Calculated properties

| compound | space group | functional | result |
|---|---|---|---|
| CdIn2SnP4 | I-42m | DFT (PBEsol) | stiffness matrix element C33 91.61 GPa; stiffness matrix element C44 42.21 GPa; maximum zone-centre vibrational frequency of the computational cell 336.2 1/cm; νH 0.295; longitudinal acoustic velocity (polycrystalline average) 4.727 km s⁻¹; transverse wave speed cT in a polycrystalline solid 2.549 km s⁻¹ |
| intermetallic W4Cr5 | #139 | DFT (PBEsol) | stiffness matrix element C33 515.6 GPa; stiffness matrix element C44 123.9 GPa; νH 0.295; longitudinal acoustic velocity (polycrystalline average) 5.890 km s⁻¹; transverse wave speed cT in a polycrystalline solid 3.177 km s⁻¹; θD from the mean sound velocity 445.2 K |
| Au4 Ge1 O4 | #86 | r2SCAN meta-GGA | stiffness matrix element C33 105.5 GPa; stiffness matrix element C44 11.88 GPa; νH 0.436; longitudinal acoustic velocity (polycrystalline average) 3.029 km s⁻¹ |
| titanium copper telluride Ti6CuTe2 | #189 | DFT (PBEsol) | stiffness matrix element C33 191.8 GPa; stiffness matrix element C44 65.88 GPa; νH 0.287; longitudinal acoustic velocity (polycrystalline average) 5.719 km s⁻¹; transverse wave speed cT in a polycrystalline solid 3.126 km s⁻¹; θD from the mean sound velocity 402.7 K |